Calculated properties

crystal  case  functional  remark  log10 of the forward rate per vacant site (s⁻¹) from the gas at a reactant partial pressure of 1 Torr and 25 °C  log10 of the forward rate per vacant site (s⁻¹) from the gas at a reactant partial pressure of 1 Torr and 250 °C  log10 of the forward rate per vacant site (s⁻¹) from the gas at a reactant partial pressure of 1 Torr and 600 °C  log10 of the elementary-step rate constant in s⁻¹ from the adsorbed state at T = 25 °C  log10 of the elementary-step rate constant in s⁻¹ from the adsorbed state at T = 250 °C
α-cristobalite SiO2(101) at 4.9 Si-H groups/nm²  etch step (*O)3SiH + H2O(g) → (*O)2SiH(OH) + *OH (H2O breaking the Si-O back bond), 1.63 nm² supercell  transition-state theory on HSE06-D3(BJ)//r2SCAN+rVV10 with a ωB97M-V cluster correction  r2SCAN+rVV10 missed its lab check on barriers  -19.9  -10.4  -5.2  -13.2  -2.7
H/Ge(111) at a coverage of one H on every top-layer Ge atom  etch step (*Ge)3GeH + MeOH(g) → (*Ge)3Ge(OCH3) + H2(g) (MeOH replacing H), 1.25 nm² supercell  transition-state theory on HSE06-D3(BJ)//r2SCAN+rVV10 with a CCSD(T) cluster correction  r2SCAN+rVV10 missed its lab check on barriers  -26.6  -14.4  -7.7  -19.3  -6.1